At the PBEsol on r²SCAN+rVV10 geometries level, perovskite SrHfO3 with 1 La for Sr and 1 Na for Sr in 8 formula units (lowest arrangement found, stress-free, space group Pm, pseudocubic axes a ≤ b ≤ c) (remark: not checked against measurements) shows an average Born effective charge of Na along the a axis of 1.18 e, an avg. Na Born effective charge (BEC, bb component) of 1.15 e, a Born effective charge along c averaged over all Na ions of 1.24 e, an average Born effective charge of Hf along the a axis of 5.68 e, an avg. Hf Born effective charge (BEC, bb component) of 5.65 e and a Born effective charge along c averaged over all Hf ions of 5.69 e.